At the rev-vdW-DF2 level, the (100) BaCuAs surface (#109) (4.4 Å film) shows an electron affinity of 1.9 eV.

According to HSE, P substituting for S (next to 1 Cu, 1 Hf and 2 Sc) in ScCuHfS4 (Imma) (1 in 16) (remark: doubtful: it includes the strain energy of another functional's geometry) has a substitution energy of 3.0 eV.

At the r²SCAN level, Ta3Ru4Al (P4/mmm) shows a lattice constant a of 3.073 Å, a lattice constant c of 12.86 Å, a density of 13.32 g/cm³, a mean distance to the nearest neighbour of 2.682 Å and a shortest distance between two atoms of 2.645 Å.

At the HSE level, a neutral tin monovacancy in AuCu$_4$Sn (#216) (24-atom cell) shows a density of states within about 0.4 eV of the Fermi level of 0.286 states/eV per atom.

At the HSE level, the (100) BaMg$_2$O$_3$ surface (#71) (7.1 Å film) shows a calculated smallest direct gap of 3.961 eV.

At the r2SCAN+rVV10 level, the (10-10) surface of Rb2CdSnCl6 (R-3) (4.4 Å film) shows an ionization energy of 6.5 eV.

At the PET-MAD-S 1.6 (machine-learned potential) level, SnCSi$_6$ (#24) (remark: doubtful: the cell and its end members may not have kept one structure) shows an energy of mixing from CSi3 and SnSi3 in the P-4m2 structure of 84.76 meV/atom.

According to HSE, Ni$_3$RuCo$_4$Si$_3$Ge (#6) has a calculated band gap of 0.0 eV.

At the GGA-PBEsol level, FePtNi2 (P4/mmm) shows a density of states within about 0.4 eV of the Fermi level of 0.931 states/eV per atom, a spin polarisation near the Fermi level of -54.03 % and a largest spin moment on one atom of 3.036 μB.

According to GGA-PBEsol, chromium-site tin (site 2 of 4) in Cr$_2$WMoN$_4$ (#156) (25% Sn) (remark: doubtful) has a mean distance from the doped site to its 6 nearest neighbours of 2.647 Å and a change in volume per atom of 11.95 %.

At the HSE level, the (100) Mg$_3$La$_2$Pd$_2$ surface (#12) (14.4 Å film) shows a calculated band gap of 0.0 eV.

According to GGA-PBEsol, the (101) Ir$_3$Ga$_2$Al surface (#123) (8.6 Å film) has a work function of 4.4 eV.